First-principles data

a neutral F atom interacting with a neutral Br atom in vacuum (lowest state found, head-on (180° c.m. scattering), c.m. energies) was studied in scalar-relativistic ωB97M-V (remark: not checked against measurements), where its classical turning point at 1000 eV equals 0.4298 angstrom and its classical turning point at 3000 eV equals 0.2807 angstrom.
Al substituting for Ni at the Σ3 (112)[1-10] symmetric tilt grain boundary in CsCl-type NiAl (1.24 solute atoms per nm²) was studied in PBEsol (remark: not checked against measurements), where its segregation energy at the most favourable site relative to the corresponding bulk NiAl site, negative if bound equals -0.50 eV.